In$_{4}$SbTe$_{3}$ (Pm$\bar{3}$m) was studied in r2SCAN+rVV10, where its theoretical density equals 6.90 g cm⁻³, its decomposition energy (negative if stable) equals 46 meV/atom, its E$_{coh}$ equals 2.94 eV per atom and its Fermi-level density of states equals 0.31 per eV per atom. Within DFT-r2SCAN, Ni$_{4}$ZrAs$_{2}$ (P4$_{2}$/mnm) is found to have a bulk modulus B$_{0}$ of 187 GPa. Within r2SCAN+U+rVV10, W$_{4}$Gd$_{2}$O$_{15}$ (P$\bar{1}$) is found to have a calculated E$_{gap}$ of 3.48 eV. Within DFT-r2SCAN, Cd3BeS4 (I-42m) is found to have an ion-clamped dielectric constant (r²SCAN) of 5.43. Tl2SnO3 (Pnma) was studied in r2SCANh, where its static dielectric constant equals 19.4. A (2 1 0)-oriented surface of NiFe$_{8}$ (I4/mmm) was studied in DFT-r2SCAN, where its surface formation energy equals 2.63 J/m². Within DFT-r2SCAN, PtBa$_{2}$Ge$_{3}$ (Fmmm) is found to have a bulk modulus B$_{0}$ of 56 GPa. Ru$_{2}$Sr (Fd$\bar{3}$m) was studied in DFT-r2SCAN, where its largest atomic magnetic moment equals 1.15 μ_B, its magnetization equals 0.45 T, its magnitude of the spin polarization at the Fermi level equals 13 % and its energy of the lowest non-ferromagnetic order relative to the ferromagnetic state equals 61 meV per magnetic atom. Within vdW-DF-cx, Nd2N (R-3m) (remark: 4f moments left out) is found to have a magnetic moment of 0.23 μB/atom. barium magnesium tantalum oxide (Ba$_{3}$MgTa$_{2}$O$_{9}$) (P$\bar{3}$m1) (temperature: 300) was studied in DFT-HSE06, where its lattice thermal conductivity along the c axis at 300 K (BTE, HSE06) equals 5.02 W/mK. Within the Boltzmann equation for a metal (r2SCAN, scaled by Ziman's formula, with PBEsol's spin-orbit correction), OsW$_{2}$Ta$_{3}$ (P$\bar{3}$m1) (spin-orbit: if heavy) is found to have an electrical resistivity due to phonon scattering at 77 K in the Ziman approximation, using r2SCAN with any correction for spin-orbit interaction of 1.18 μΩ-cm. Within MPB, on r2SCAN with the gap of HSE06, X1-lanthanum monosilicate is found to have a smallest centre-to-centre separation of a waveguide pair at λ = 532 nm of 1154 nm.